Calculated properties

Compound & Space group & Method & Result \\
\hline
LaAu₃ & Fm-3m, no. 225 & DFT-r2SCAN & DOS(E_F) (with SOC) 0.27 per eV per atom \\
Ti₃TaC & C2/m, no. 12 & DFT-r2SCAN & DOS(E_F) (with SOC) 1.01 per eV per atom; spin-orbit-corrected cohesive energy E_coh 6.17 eV atom⁻¹ \\
RbBeTiTe₃ & P2₁/m, no. 11 & r2SCAN+rVV10 & DOS(E_F) (with SOC) 0.10 per eV per atom \\
TiRh₆Ir & Fm-3m, no. 225 & DFT-r2SCAN & DOS(E_F) (with SOC) 0.75 per eV per atom; spin-orbit-corrected cohesive energy E_coh 5.70 eV atom⁻¹ \\
Sc₆SbSe₅ & C2/m, no. 12 & DFT-r2SCAN & DOS(E_F) (with SOC) 0.55 per eV per atom \\
Pb₆As₂PI₃ & C2/m, no. 12 & r2SCAN+rVV10 & DOS(E_F) (with SOC) 0.06 per eV per atom \\
Th₃Ni₃Sn₄ & I-43d, no. 220 & DFT-r2SCAN & DOS(E_F) (with SOC) 1.04 per eV per atom \\
Mg₂NiIrGe₂ & Ibam, no. 72 & DFT-r2SCAN & DOS(E_F) (with SOC) 0.43 per eV per atom \\